Compound  Symmetry  System  Method  Remark  Result
gaseous MoCpH(CO)3  -  name: tricarbonyl(cyclopentadienyl)hydridomolybdenum  ωB97M-V//ωB97X-D3(BJ)  not checked against measurements  IP_vert 7.88 eV; IE_ad 7.43 eV; vertical detachment energy of the rearranged anion 1.73 eV
hydroxylated m-ZrO2(-111) surface (4.5 bridging OH/nm²)  -  reaction O-[C3H9Si]* + Zr(NMe2)4 → O-Zr(NMe2)3* + [C3H9Si]NMe2 (Zr(NMe2)4 = tetrakis(dimethylamido)zirconium) at a full inhibitor layer of (dimethylamino)trimethylsilane (bound by SiMe3(NMe2) + H* → SiC3H9* + C2H7N; 3.0 per nm²), less one molecule per cell,, 1.33 nm² cell, gas at 10 Pa  transition-state theory on rev-vdW-DF2//r2SCAN+rVV10  not checked against measurements; from a constrained structure, not a true saddle; the top may be a constrained point on the way into the layer; with estimated vibrations  decadic logarithm of the rate coefficient in s⁻¹ for reaction out of the adsorbed state at 250 °C -0.4
2H-molybdenum ditelluride  -  interstitial Zn, with the pure elements as reservoirs  hybrid DFT (HSE06)  a lower state may be missing; not checked against measurements  defect formation energy with E_F halfway between the VBM and CBM 1.48 eV; most stable charge state with the Fermi level at midgap 1 e; formation energy (charge +2, Fermi level at VBM) 0.42 eV; formation energy (charge +1, Fermi level at VBM) 0.87 eV; formation energy (charge 0, Fermi level at VBM) 1.58 eV
polar orthorhombic (Pca21) ZrO2 with Ge on 6.25% of the cation sites, with the dopants filling adjacent cation planes in turn, normal to the polar phase's c axis  -  stress-free, Zr30Ge2O64 cell, uniform polarization reversal with oxygen crossing the cation planes, through Pbcm  DFT (r2SCAN)  not checked against measurements  ΔE_sw (switching barrier) 163.9 meV per formula unit; energy difference between the reversed and initial states at fixed dopant positions 0.0 meV per formula unit; half of the polarisation reversal 2P_s along the c-axis 80.1 μC/cm²
zinc blende boron nitride  -  Fe dopant on a B site, in its lowest form at each charge  hybrid DFT (HSE06)  a doubtful electronic state; not checked against measurements  ΔE_f (q = -1, E_F = E_VBM) at a hydrostatic volume change ΔV/V_0 = -1.5% 411 meV; ΔE_f (q = -1, E_F = E_VBM) at a hydrostatic volume change ΔV/V_0 = +1.5% -402 meV; formation energy at -2% (001) biaxial strain relative to the unstrained crystal, charge state -1, Fermi level at the valence band maximum 685 meV; formation energy at +2% (001) biaxial strain relative to the unstrained crystal, charge state -1, Fermi level at the valence band maximum -1056 meV; strain-induced shift in formation energy for charge state q = -1 with E_F at the valence band maximum, uniaxial stress along [110], ε = -1% 145 meV; strain-induced shift in formation energy for charge state q = -1 with E_F at the valence band maximum, uniaxial stress along [110], ε = +1% -252 meV
HF2⁻-mediated Si–O bond scission in [Si(OH)3–OB(OH)3]⁻ (borosilicate glass cluster model) in water  -  3 further explicit waters, etchant at 1 mol/L, an alternative to the lowest path found, associative path  ωB97M-V/SMD//B3LYP-D4  this method missed its lab check; continuum solvation is poor at so high a charge  Gibbs free energy of activation ΔG‡ at 25 °C for the greatest climb from the reactants or any previously reached minimum 57.2 kJ/mol
isolated neutral V–Te diatomic system  -  lowest electronic state found, classical scattering by the repulsive part of the potential, by centre-of-mass energy  scalar-relativistic CCSD(T)  not checked against measurements  momentum-transfer cross section at 100 eV 4.69 Å²; momentum-transfer cross section at 300 eV 2.88 Å²; momentum-transfer cross section at 1000 eV 1.48 Å²; momentum-transfer cross section at 3000 eV 0.763 Å²
lanthanum-doped wurtzite Ga0.75Sc0.25N (8.33% of cation sites)  -  stress-free, one quasi-random Ga32Sc12La4N48 cell, single domain  DFT (PBEsol)  the same calculation in r2SCAN+rVV10 missed its lab check  piezoelectric charge coefficient (d33) 15.0 pm/V; piezoelectric charge coefficient (d31) -5.8 pm/V; piezoelectric charge coefficient (d15) -6.0 pm/V; d33,f (clamped film, along c) 8.98 pm/V
In-Ga-Zn oxide (amorphous, 3:1:1 metal atomic ratio)  -  O atom (bonded to 3 In and 1 Ga; 3.30 Å from the defect) at an O vacancy (charge 0; the missing O was bonded to 2 In and 1 Ga; nearest metals Ga at 1.6 Å, In at 1.9 Å, In at 2.6 Å, In at 3.5 Å and In at 3.7 Å)  LAK on r2SCAN geometries  such values missed their lab check; a learned potential made the glass; it may ionize in a larger cell; the sign means little, as η is near 1  C_Q(¹⁷O) 2.40 MHz
In-Ga-Zn oxide (amorphous, 1:3:6 metal atomic ratio)  -  O atom (neighbours Ga at 1.92 Å (which has 4 O), Zn at 2.02 Å (4 O), Zn at 2.02 Å (4 O), Zn at 2.11 Å (4 O); 2.99 Å from the defect) at interstitial H (charge -1; as H on metal; nearest metals Zn at 1.6 Å, Zn at 1.7 Å, Ga at 2.3 Å, Zn at 2.9 Å and Zn at 3.0 Å)  DFT (r2SCAN)  not checked against measurements; a learned potential made the glass; usually not the lowest form at this charge; without the cell's charged background, about 0.2 eV higher per unit of positive charge; with the core hole its sign may differ  O 1s binding energy shift in the initial-state approximation, relative to the O mean in the pristine film 0.40 eV; defect-induced initial-state shift in the O 1s binding energy of the same atom 0.24 eV
diffusion of the Al vacancy along the coincidence interface of RuAl(110) with Ti(0001)  -  matched at 10:18 surface cells, rotated by 5.3°, Ti strained by -2.2% and -4.2%  DFT (r2SCAN)  this method missed its lab check; an idealized interface; metastable, as the host can rebuild around the defect; not relaxed in its magnetic state  migration barrier along the easiest direction, referenced to bulk 0.12 eV; migration barrier in the easiest direction minus the bulk's, plus the segregation energy -0.65 eV
CaNi2P2  I4/mmm  (101) top surface, current along [010], single crystal with fully diffuse surfaces  r2SCAN + a Boltzmann size-effect model  not checked against measurements; its bulk resistivity comes from a calculation that missed its lab check  ρ_film (5 nm, 295 K) 32.5 μΩ-cm; ρ_film (10 nm, 295 K) 25.1 μΩ-cm; ρ_film (20 nm, 295 K) 21.3 μΩ-cm
β-gallium oxide  C2/m  defect pair of a Si dopant on a Ga site and interstitial O, charge -1, on the Ga site with 4 O at 1.84 to 1.87 Å  DFT (r2SCAN)  -  Q_O (Bader, single atom at r = 2.9 Å from the defect centre) -1.30 e; Q_Ga (Bader, single atom at r = 3.0 Å from the defect centre) 1.99 e; average partial charge from Bader analysis of 2 oxygen atoms 3.0 Å away from the defect center -1.29 e; Q_O (Bader, single atom at r = 3.5 Å from the defect centre) -1.30 e; Q_Ga (Bader, single atom at r = 3.5 Å from the defect centre) 1.91 e; Q_Ga (Bader, single atom at r = 3.7 Å from the defect centre) 1.99 e
the aqueous reaction HBr + Al(OH)2(OAl(OH)2(H2O))(H2O) → AlBr(OH)2(H2O) + Al(OH)3(H2O)  -  undissociated molecules at 1 mol/L in pure water, no explicit solvent  ωB97M-V/C-PCM//B3LYP-D4  checked against only a few measurements  Δ_rG(25 °C) 13.3 kJ/mol
gas-phase CH3CCl3 fragmentation yielding CCl3 and CH3  -  parent molecule: 1,1,1-trichloroethane  B2GP-PLYP-D3(BJ)//ωB97X-D3(BJ)  not checked against measurements  dissociation energy at 0 K 3.57 eV
In-Ga-Zn oxide (amorphous, 1:4:1 metal atomic ratio)  -  Zn atom (neighbours O at 1.92, 1.94, 2.03 and 2.40 Å; nearest metal Ga at 2.94 Å; 2.0 Å from the defect) at an O vacancy (charge +1; the missing O was bonded to 1 In, 2 Ga and 1 Zn; nearest metals Ga at 1.7 Å, Zn at 2.0 Å, Ga at 2.3 Å, In at 2.4 Å and Ga at 3.5 Å)  HSE06 on r2SCAN geometries  not checked against measurements; a learned potential made the glass; the isotropic part lacks core polarization; this form is never the stable one in HSE06  a_iso(⁶⁷Zn) 76.5 MHz; smallest-magnitude ⁶⁷Zn A-tensor principal component 68.4 MHz; ⁶⁷Zn hyperfine principal value (intermediate in magnitude) 69.4 MHz; principal ⁶⁷Zn HFCC (largest in magnitude) 91.6 MHz